Calculated properties

compound	symmetry	system	functional	remark	result
amorphous 10:1:1 indium-gallium-zinc oxide	-	O atom (neighbours In at 2.11 Å (which has 5 O), In at 2.20 Å (5 O), In at 2.21 Å (5 O), In at 2.30 Å (4 O); 2.7 Å from the defect) at an O vacancy (charge 0; the missing O was bonded to 4 In; nearest metals In at 1.5 Å, In at 1.9 Å, In at 2.4 Å, In at 2.6 Å and In at 3.7 Å)	LAK ΔSCF on r2SCAN geometries	not checked against measurements; a learned potential made the glass; includes a lasting rearrangement of the glass	XPS chemical shift ΔEb of the O 1s level relative to its mean in the defect-free film 0.02 eV
a-HfO2-coated a-SiO2	-	O atom (bonded to 1 Si at 1.59 Å and 1 Hf at 2.02 Å with an angle of 160°; 5.0 Å from the defect's centre; 0.2 Å into the amorphous SiO2 from the interface) at interstitial O (charge -2; 1.4 Å into the amorphous SiO2 from the interface) in a stack	HSE06 ΔSCF	atoms' shifts narrowly missed their lab check; one small model of the interface; includes a wider rearrangement of the stack; a lower structure may be missing	O 1s BE shift vs. the same atom without the defect -0.41 eV
GeO2 on (001)-oriented Ge	-	O atom (bonded to 2 Ge at 1.74 to 1.80 Å with an angle of 167°; 1.8 Å from the defect's centre; 0.5 Å into the Ge from the interface) at a Ge dangling bond (backed by two Ge and one O) (charge -1; 0.3 Å into the Ge from the interface) in a stack	PBEsol ΔSCF on HSE06 geometries	atoms' shifts narrowly missed their lab check; one small model of the interface; includes this model's interface dipole	O 1s chemical shift from the average binding energy in the bulk-like region of the amorphous GeO2 in the absence of the defect -1.92 eV; O 1s binding energy shift due to initial-state effects, relative to the line averaged over the interior of the amorphous GeO2 before the defect is introduced -0.81 eV; screening contribution to the O 1s binding-energy shift with respect to the average inside the a-GeO2 without the defect -1.11 eV
a-InZnO (In:Zn = 1:2)	-	O atom (neighbours Zn at 1.99 Å (which has 4 O), Zn at 2.01 Å (4 O), Zn at 2.01 Å (4 O), In at 2.08 Å (4 O); 2.63 Å from the defect) at an O vacancy (charge 0; the missing O was bonded to 2 In and 1 Zn; nearest metals In at 1.6 Å, Zn at 1.6 Å, In at 2.1 Å, Zn at 2.9 Å and Zn at 3.2 Å)	HSE06 ΔSCF on r2SCAN geometries	not checked against measurements; a learned potential made the glass	XPS chemical shift ΔEb of the O 1s level relative to its mean in the defect-free film -0.11 eV
a-InGaO (In:Ga = 2:1)	-	O atom (neighbours Ga at 1.84 Å (which has 4 O), Ga at 1.92 Å (4 O), In at 2.18 Å (5 O); 3.68 Å from the defect) at an O vacancy holding one H (charge +1; as H on metal; the missing O was bonded to 1 In and 2 Ga; nearest metals In at 1.6 Å, Ga at 1.9 Å, Ga at 3.2 Å, In at 3.2 Å and Ga at 3.3 Å)	HSE06 ΔSCF on r2SCAN geometries	not checked against measurements; a learned potential made the glass; includes a lasting rearrangement of the glass; without the cell's charged background, about 0.2 eV higher per unit of positive charge	XPS chemical shift ΔEb of the O 1s level relative to its mean in the defect-free film 0.47 eV
amorphous 1:3:6 indium-gallium-zinc oxide	-	O atom (neighbours Ga at 1.82 Å (which has 4 O), Zn at 1.92 Å (4 O), In at 2.15 Å (5 O); 2.73 Å from the defect) at an O vacancy with one H 2.3 Å away (charge -1; as H on metal; the missing O was bonded to 1 Ga and 3 Zn; the metals nearest to the vacant site are Ga at 1.5 Å, Zn at 1.7 Å, Zn at 1.7 Å, Zn at 2.6 Å and In at 3.4 Å)	HSE06 ΔSCF on r2SCAN geometries	not checked against measurements; a learned potential made the glass; metals trap two of the electrons, and in HSE06 such forms are almost never as stable as charge +1; without the cell's charged background, about 0.2 eV higher per unit of positive charge	XPS chemical shift ΔEb of the O 1s level relative to its mean in the defect-free film -0.37 eV
a-Al2O3-coated a-InGaZnO4	-	O atom (bonded to 2 Ga at 1.82 Å and 1 Zn at 1.92 Å; 3.0 Å from the defect's centre; 2.5 Å into the amorphous InGaZnO4 from the interface) at an O vacancy with added S (charge 0; 2.6 Å into the amorphous InGaZnO4 from the interface) in a stack	HSE06 ΔSCF	atoms' shifts narrowly missed their lab check; one small model of the interface	O 1s BE shift vs. the same atom without the defect -0.11 eV
HfO2/SiO2/strained-Si0.75Ge0.25(001) stack (Si in-plane lattice parameter)	-	O atom (bonded to 2 Si at 1.61 to 1.64 Å with an angle of 145°; 3.5 Å from the defect's centre; 1.0 Å into the amorphous SiO2 from the Si0.75Ge0.25/SiO2 interface at the channel's upper face) at an O vacancy with added H and OH (charge 0; 0.2 Å into the amorphous SiO2 from the Si0.75Ge0.25/SiO2 interface at the channel's upper face) in a stack	HSE06 ΔSCF	atoms' shifts narrowly missed their lab check; one small model of the interface; the alloy is an ordered stand-in	O 1s XPS peak shift on the binding-energy scale, measured from the mean position inside the defect-free amorphous SiO2 covering the top of the channel -0.36 eV
HfO2 on the In-terminated (001) face of InP	-	O atom (bonded to 1 H at 0.97 Å, 2 In at 2.30 to 2.32 Å and 1 Hf at 2.50 Å; bonded to the added H; 0.3 Å into the amorphous HfO2 from the interface) at interstitial H (charge +1; at the interface) in a stack	PBEsol ΔSCF on HSE06 geometries	atoms' shifts narrowly missed their lab check; one small model of the interface	O 1s chemical shift from the average binding energy in the bulk-like region of the amorphous HfO2 in the absence of the defect 1.44 eV; O 1s binding energy shift due to initial-state effects, relative to the line averaged over the interior of the amorphous HfO2 before the defect is introduced 1.39 eV; screening contribution to the O 1s binding-energy shift with respect to the average inside the a-HfO2 without the defect 0.05 eV
amorphous Ga2O3	-	O atom (neighbours Ga at 1.88 Å (which has 4 O), Ga at 1.93 Å (4 O), Ga at 1.94 Å (5 O); 2.36 Å from the defect) at an O vacancy (charge 0; the missing O was bonded to 3 Ga; nearest metals Ga at 1.5 Å, Ga at 1.6 Å, Ga at 2.1 Å, Ga at 3.2 Å and Ga at 3.4 Å)	LAK ΔSCF on r2SCAN geometries	not checked against measurements; a learned potential made the glass	XPS chemical shift ΔEb of the O 1s level relative to its mean in the defect-free film 0.17 eV
α-Al2O3	R-3c	C on Al's site next to La on Al's site, charge -1, atom: O with 3 Al at 1.77 to 1.86 Å and 1 La at 3.01 Å, 2.5 Å from the defect	HSE06 ΔSCF on r2SCAN geometries	such values missed their lab check	O 1s core-level shift relative to the perfect crystal -1.84 eV
a-Al2O3-coated a-InGaZn4O7	-	O atom (bonded to 3 In at 2.07 to 2.15 Å; 2.4 Å from the defect's centre; 2.6 Å into the amorphous InGaZn4O7 from the interface) at an O vacancy (charge 0; 1.4 Å into the amorphous InGaZn4O7 from the interface) in a stack	HSE06 ΔSCF	atoms' shifts narrowly missed their lab check; one small model of the interface	O 1s BE shift vs. the same atom without the defect 0.12 eV
o-Hf0.5Zr0.5O2(100) on a-SiO2	-	O atom (bonded to 1 Si at 1.62 Å, 1 Hf at 2.14 Å and 1 Zr at 2.22 Å; 2.6 Å from the defect's centre; at the interface) at an O vacancy with added N (charge -1; 0.3 Å into the orthorhombic Hf0.5Zr0.5O2 from the interface) in a stack	HSE06 ΔSCF	atoms' shifts narrowly missed their lab check; one small model of the interface; the alloy is an ordered stand-in	O 1s BE shift vs. the same atom without the defect -0.34 eV
Al2O3/Al0.25Ga0.75N(0001)	-	O atom (bonded to 3 Al at 1.73 to 1.94 Å; 1.9 Å from the defect's centre; 4.2 Å into the amorphous Al2O3 from the interface at the Ga face (0001) of Al0.25Ga0.75N) at an O vacancy (charge 0; 2.7 Å into the amorphous Al2O3 from the interface at the Ga face (0001) of Al0.25Ga0.75N) in a stack	HSE06 ΔSCF	atoms' shifts narrowly missed their lab check; one small model of the interface; the glass has partly ordered; atoms move off their sites	O 1s chemical shift from the average binding energy in the bulk-like region of the amorphous Al2O3 in the absence of the defect -0.59 eV
amorphous SiO2 on β-Ga2O3(001)	-	O atom (bonded to 2 Ga at 1.77 to 1.82 Å with an angle of 144°; 1.1 Å into the β-Ga2O3 from the interface) in a stack	HSE06 ΔSCF	atoms' shifts narrowly missed their lab check; one small model of the interface	O 1s core-level shift relative to the mean binding energy inside the β-Ga2O3 -0.82 eV
Hf0.5Zr0.5O2 on Si(001) with an interfacial SiO2 layer	-	O atom (bonded to 3 Si at 1.77 to 1.82 Å; 4.4 Å from the defect's centre; at the Si/SiO2 interface at the channel's lower face) at an O vacancy (charge +2; 2.3 Å into the amorphous SiO2 from the SiO2/Hf0.5Zr0.5O2 interface nearest the channel's lower face) in a stack	HSE06 ΔSCF	atoms' shifts narrowly missed their lab check; one small model of the interface; includes a wider rearrangement of the stack; atoms move off their sites	O 1s BE shift vs. the same atom without the defect 2.16 eV
HfO2(-111) (monoclinic, hydroxylated, 2.3 terminal OH nm⁻² + 2.3 bridging OH nm⁻²)	-	O atom (in C9H21O3Ti; bonded to C and Ti) of the adsorbed product of the step O-H* + Ti(OiPr)4 → O-Ti(OiPr)3* + iPrOH, adsorbed at an areal density of 0.76/nm²	PBEsol ΔSCF on r2SCAN+rVV10 geometries	not checked against measurements; the product may have lower forms	core-level O 1s binding-energy shift relative to O bonded to C and Ti in gaseous Ti(OiPr)4 -0.01 eV
a-InGaO (In:Ga = 3:1)	-	O atom (neighbours In at 2.09 Å (which has 5 O), In at 2.16 Å (6 O), In at 2.21 Å (5 O); 2.58 Å from the defect) at interstitial H (charge -1; as H on metal; nearest metals In at 1.7 Å, In at 2.0 Å, In at 3.0 Å, In at 3.3 Å and In at 3.4 Å)	r2SCAN ΔSCF	not checked against measurements; a learned potential made the glass; usually not the lowest form at this charge; without the cell's charged background, about 0.2 eV higher per unit of positive charge	XPS chemical shift ΔEb of the O 1s level relative to its mean in the defect-free film -0.22 eV
amorphous In-Ga-Zn oxide (In:Ga:Zn = 4:1:1)	-	O atom (of a hydroxyl; neighbours Ga at 2.12 Å (which has 5 O), In at 2.19 Å (6 O), In at 2.29 Å (6 O); H at 0.986 Å; 0.99 Å from the defect) at interstitial H (charge +1; as a hydroxyl; nearest metals Ga at 2.7 Å, Ga at 2.7 Å, In at 2.8 Å, In at 2.8 Å and In at 3.0 Å)	r2SCAN ΔSCF	a learned potential made the glass; without the cell's charged background, about 0.2 eV higher per unit of positive charge	XPS chemical shift ΔEb of the O 1s level relative to its mean in the defect-free film 1.09 eV
amorphous In-Ga-Zn oxide (In:Ga:Zn = 2:1:2)	-	O atom (neighbours Ga at 1.84 Å (which has 4 O), Zn at 2.01 Å (4 O), Zn at 2.07 Å (4 O), In at 2.21 Å (6 O)), defect-free, quenched sample 6	HSE06 ΔSCF on r2SCAN geometries	not checked against measurements; a learned potential made the glass	XPS chemical shift ΔEb of the O 1s level relative to its mean in the defect-free film 0.55 eV
amorphous In-Ga-Zn oxide (In:Ga:Zn = 3:2:1)	-	O atom (neighbours Zn at 1.98 Å (which has 4 O), In at 2.11 Å (5 O), In at 2.24 Å (5 O), In at 2.26 Å (5 O); 2.55 Å from the defect) at an O vacancy holding one H (charge -1; as H on metal; the missing O was bonded to 1 In, 1 Ga and 2 Zn; nearest metals Ga at 1.8 Å, Zn at 2.1 Å, In at 2.4 Å, Zn at 2.7 Å and Ga at 3.2 Å)	r2SCAN ΔSCF	not checked against measurements; a learned potential made the glass; it may ionize in a larger cell; metals trap two of the electrons, and in HSE06 such forms are almost never as stable as charge +1; without the cell's charged background, about 0.2 eV higher per unit of positive charge	XPS chemical shift ΔEb of the O 1s level relative to its mean in the defect-free film 0.03 eV
amorphous Al2O3 layer between (110)-oriented molybdenum electrodes with an additional 6.2 oxygen atoms per square nanometre	-	O atom (bonded to 1 Al at 1.78 Å, 2 Mo at 2.02 to 2.15 Å and 1 La at 2.35 Å; bonded to the added La; 1.4 Å outside the electrode's outer plane) at La on Mo's site (0.6 Å outside the electrode's outer plane) in a stack	LAK ΔSCF on r2SCAN geometries	atoms' shifts narrowly missed their lab check; one small model of the interface; the stack has a lower, rebuilt form	O 1s BE shift vs. the same atom without the defect -0.05 eV
a-GaZnO (Ga:Zn = 1:1)	-	O atom (of a hydroxyl; neighbours Ga at 1.88 Å (which has 4 O), Ga at 1.90 Å (4 O); H at 1.003 Å; 1.0 Å from the defect) at interstitial H (charge +1; as a hydroxyl; nearest metals Ga at 2.4 Å, Ga at 2.5 Å, Zn at 2.8 Å, Zn at 2.8 Å and Ga at 3.0 Å)	HSE06 ΔSCF on r2SCAN geometries	a learned potential made the glass; without the cell's charged background, about 0.2 eV higher per unit of positive charge	XPS chemical shift ΔEb of the O 1s level relative to its mean in the defect-free film 2.26 eV
HfO2/SiO2 on Si(110)	-	O atom (bonded to 3 Hf at 2.01 to 2.07 Å; 2.4 Å from the defect's centre; 1.2 Å into the amorphous HfO2 from the SiO2/HfO2 interface nearest the channel's lower face) at interstitial H (charge -1; 0.3 Å into the amorphous HfO2 from the SiO2/HfO2 interface nearest the channel's lower face) in a stack	PBEsol ΔSCF on HSE06 geometries	atoms' shifts narrowly missed their lab check; one small model of the interface	O 1s BE shift vs. the same atom without the defect -0.34 eV; initial-state contribution to the O 1s core-level shift relative to the same atom without the defect -0.36 eV; final-state contribution to the O 1s core-level shift relative to the same atom without the defect 0.02 eV
amorphous Al2O3 on amorphous In3GaZn2O8	-	O atom (bonded to 1 Zn at 1.90 Å and 2 In at 1.99 to 2.08 Å; 2.9 Å from the defect's centre; 1.5 Å into the amorphous In3GaZn2O8 from the interface) at an O vacancy with added 2 H (charge +4; 2.3 Å into the amorphous In3GaZn2O8 from the interface) in a stack	r2SCAN ΔSCF on HSE06 geometries	atoms' shifts narrowly missed their lab check; one small model of the interface; includes a wider rearrangement of the stack; an unsure alignment; the passivant doesn't stay bonded at the defect; the defect has rebonded away from its first site	O 1s chemical shift from the average binding energy in the bulk-like region of the amorphous In3GaZn2O8 in the absence of the defect -0.02 eV
hydroxylated anatase TiO2(001), with 4.7 terminal OH per nm²	-	O atom (in C9H21O3Ti; bonded to C and Ti; accepting an H bond from O; one of 3 alike) of the adsorbed product of the step O-H* + Ti(OiPr)4 → O-Ti(OiPr)3* + iPrOH, coverage 0.78 per nm²	HSE06 ΔSCF on r2SCAN+rVV10 geometries	not checked against measurements; the real surface's full reconstruction is left out; the product may have lower forms	core-level O 1s binding-energy shift relative to O bonded to C and Ti in gaseous Ti(OiPr)4 -0.10 eV
a-InZnO (In:Zn = 1:5)	-	O atom (of a hydroxyl; neighbours Zn at 2.03 Å (which has 4 O), Zn at 2.04 Å (4 O), In at 2.42 Å (6 O); H at 1.001 Å; 1.0 Å from the defect) at interstitial H (charge -1; as a hydroxyl; nearest metals Zn at 2.4 Å, Zn at 2.4 Å, In at 2.6 Å, Zn at 2.7 Å and In at 2.9 Å)	LAK ΔSCF on r2SCAN geometries	a learned potential made the glass; it may ionize in a larger cell; metals trap two of the electrons, and in HSE06 such forms are almost never as stable as charge +1; without the cell's charged background, about 0.2 eV higher per unit of positive charge	XPS chemical shift ΔEb of the O 1s level relative to its mean in the defect-free film 1.15 eV
bixbyite Y2O3	-	H_i–V_O pair, charge +1, atom: O with 4 Y at 2.18 to 2.35 Å, 4.6 Å from the defect	r2SCAN ΔSCF	such values missed their lab check; the H fills the vacancy	O 1s core-level shift relative to the perfect crystal 0.43 eV; initial-state contribution to the O 1s core-level shift relative to the perfect crystal 0.41 eV; final-state contribution to the O 1s core-level shift relative to the perfect crystal 0.02 eV
ZnO(0001) (wurtzite, hydroxylated, 5.6 bridging OH/nm²)	-	O atom (bonded to C; 3.7 Å above the adsorbate-free surface's top heavy atom; one of 3 alike) of intact adsorbed Mo(CO)6, adsorbed at an areal density of 0.92/nm²	PBEsol ΔSCF on r2SCAN+rVV10 geometries	not checked against measurements; the slab has an unscreened polarization field; a bond of the surface opens	shift in O 1s binding energy from O bonded to C in gaseous hexacarbonylmolybdenum -3.52 eV
amorphous 1:1:4 indium-gallium-zinc oxide	-	O atom (neighbours Ga at 1.94 Å (which has 4 O), Zn at 1.97 Å (4 O), Zn at 2.06 Å (4 O), Zn at 2.13 Å (4 O); 2.93 Å from the defect) at an O vacancy holding one H (charge +1; as H on metal; the missing O was bonded to 1 Ga and 2 Zn; nearest metals Ga at 1.8 Å, Zn at 2.1 Å, Zn at 2.8 Å, Zn at 3.2 Å and Zn at 3.3 Å)	HSE06 ΔSCF on r2SCAN geometries	not checked against measurements; a learned potential made the glass; without the cell's charged background, about 0.2 eV higher per unit of positive charge	XPS chemical shift ΔEb of the O 1s level relative to its mean in the defect-free film 0.42 eV
a-SiO2-coated a-InGaZnO4 (model structure 2)	-	O atom (bonded to 2 Si at 1.62 to 1.64 Å and 1 In at 2.48 Å; 5.0 Å from the defect's centre; 0.5 Å into the amorphous SiO2 from the interface) at an O vacancy (charge 0; 2.9 Å into the amorphous SiO2 from the interface) in a stack	HSE06 ΔSCF	atoms' shifts narrowly missed their lab check; one small model of the interface; includes a wider rearrangement of the stack; atoms move off their sites; the carrier is trapped on other atoms nearby; includes this model's interface dipole; not converged with the cell's size	O 1s chemical shift from the average binding energy in the bulk-like region of the amorphous InGaZnO4 in the absence of the defect 2.09 eV
amorphous 1:2:1 indium-gallium-zinc oxide	-	O atom (neighbours Ga at 1.86 Å (which has 4 O), Ga at 1.87 Å (5 O), Zn at 2.13 Å (4 O), In at 2.57 Å (7 O); 2.49 Å from the defect) at interstitial H (charge -1; as H on metal; nearest metals Zn at 1.7 Å, Ga at 1.9 Å, Zn at 2.4 Å, Ga at 2.5 Å and In at 3.4 Å)	LAK ΔSCF on r2SCAN geometries	not checked against measurements; a learned potential made the glass; usually not the lowest form at this charge; without the cell's charged background, about 0.2 eV higher per unit of positive charge	XPS chemical shift ΔEb of the O 1s level relative to its mean in the defect-free film -0.46 eV